DFT results

Formula  Symmetry  Theory  Result
TlAg2CuF8  I-4  r²SCAN  electron density of states mass 20 m_e; effective density of conduction states at 300 K 2.2e+21 per cm³; distance to the next conduction band of its spin 1.03 eV; distance to the conduction bottom of the other spin 1.02 eV; hole mass 5.7 m_e; hole density of states mass 8.9 m_e
As6Ca10O24S  P-3  r²SCAN  electron density of states mass 0.47 m_e; effective density of conduction states at 300 K 8.1e+18 per cm³; distance to the next conduction band 1.33 eV; hole mass 23 m_e; hole density of states mass 18 m_e; effective density of valence states at 300 K 2e+21 per cm³
BaH6Si  R-3m  r²SCAN  electron density of states mass 0.40 m_e; effective density of conduction states at 300 K 6.2e+18 per cm³; distance to the next conduction band 1.96 eV; hole mass 0.99 m_e; hole density of states mass 2.0 m_e; effective density of valence states at 300 K 7.2e+19 per cm³
Ga2H12N3O12P3  C2/c  r²SCAN  electron density of states mass 0.48 m_e; effective density of conduction states at 300 K 8.4e+18 per cm³; distance to the next conduction band 1.60 eV; hole mass 4.3 m_e; hole density of states mass 4.7 m_e; effective density of valence states at 300 K 2.5e+20 per cm³
B2K2O6Ti  R-3m  r²SCAN  electron density of states mass 1.8 m_e; effective density of conduction states at 300 K 6e+19 per cm³; distance to the next conduction band 0.45 eV; hole mass 1.7 m_e; hole density of states mass 2.8 m_e; effective density of valence states at 300 K 1.2e+20 per cm³
Br6KNa2Y  R3  r²SCAN+rVV10  electron density of states mass 16 m_e; effective density of conduction states at 300 K 1.7e+21 per cm³; distance to the next conduction band 0.01 eV; hole mass 16 m_e; hole density of states mass 22 m_e; effective density of valence states at 300 K 2.5e+21 per cm³
Li3Ir2H9  P63/mmc  r²SCAN  electron density of states mass 2.6 m_e; effective density of conduction states at 300 K 1.1e+20 per cm³; distance to the next conduction band 0.35 eV; hole mass 3.8 m_e; hole density of states mass 8.1 m_e; effective density of valence states at 300 K 5.8e+20 per cm³
Na3NdEr2Se6  C2/m  r²SCAN+rVV10  electron density of states mass 1.3 m_e; effective density of conduction states at 300 K 3.7e+19 per cm³; distance to the next conduction band 0.36 eV; hole mass 0.81 m_e; hole density of states mass 1.5 m_e; effective density of valence states at 300 K 4.5e+19 per cm³
Tl4Dy3TmS8  R-3m  r²SCAN+rVV10  electron density of states mass 1.7 m_e; effective density of conduction states at 300 K 5.7e+19 per cm³; distance to the next conduction band 0.00 eV; hole mass 0.36 m_e; hole density of states mass 0.41 m_e; effective density of valence states at 300 K 6.5e+18 per cm³
O4Rb3Sb  I-42m  r²SCAN+rVV10  electron density of states mass 0.48 m_e; effective density of conduction states at 300 K 8.3e+18 per cm³; distance to the next conduction band 3.27 eV; hole mass 5.8 m_e; hole density of states mass 5.7 m_e; effective density of valence states at 300 K 3.4e+20 per cm³
BiCa2CdSb  Cmc21  r²SCAN+rVV10  electron density of states mass 0.52 m_e; effective density of conduction states at 300 K 9.5e+18 per cm³; distance to the next conduction band 0.30 eV; hole mass 0.19 m_e; hole density of states mass 0.25 m_e; effective density of valence states at 300 K 3.2e+18 per cm³
BaFe2Se3  Pm  r²SCAN+rVV10  electron density of states mass 6.1 m_e; effective density of conduction states at 300 K 3.8e+20 per cm³; distance to the next conduction band of its spin 0.01 eV; hole mass 1.3 m_e; hole density of states mass 3.9 m_e; effective density of valence states at 300 K 1.9e+20 per cm³
AsCaLaTe  R3m  r²SCAN+rVV10  electron density of states mass 1.0 m_e; effective density of conduction states at 300 K 2.6e+19 per cm³; distance to the next conduction band 1.66 eV; hole mass 0.73 m_e; hole density of states mass 1.1 m_e; effective density of valence states at 300 K 3e+19 per cm³
O3RbTiTl  Cmcm  r²SCAN  electron density of states mass 2.5 m_e; effective density of conduction states at 300 K 1e+20 per cm³; distance to the next conduction band 0.59 eV; hole mass 2.3 m_e; hole density of states mass 6.5 m_e; effective density of valence states at 300 K 4.2e+20 per cm³
C19H17NO3  P-1  r²SCAN+rVV10  electron density of states mass 13 m_e; effective density of conduction states at 300 K 1.2e+21 per cm³; distance to the next conduction band 0.04 eV; hole mass 8.0 m_e; hole density of states mass 5.7 m_e; effective density of valence states at 300 K 3.4e+20 per cm³
AsO4Sb  C2/c  r²SCAN  electron density of states mass 1.5 m_e; effective density of conduction states at 300 K 4.6e+19 per cm³; distance to the next conduction band 1.10 eV; hole mass 4.7 m_e; hole density of states mass 9.9 m_e; effective density of valence states at 300 K 7.8e+20 per cm³